DFT results

According to LAK on r²SCAN geometries, an In atom (bonded to 6 O; to 5 O without the defect; 3.86 Å from the defect) at interstitial H (charge -1; as H on metal; nearest metals In at 1.7 Å, Ga at 1.9 Å, Ga at 2.9 Å, In at 3.4 Å and In at 3.5 Å) in a-InGaZnO₄ (remark: such values missed their lab check, which had only other elements; a learned potential made the glass; usually not the lowest form at this charge) has a quadrupole coupling C_Q of ¹¹⁵In of -190 MHz.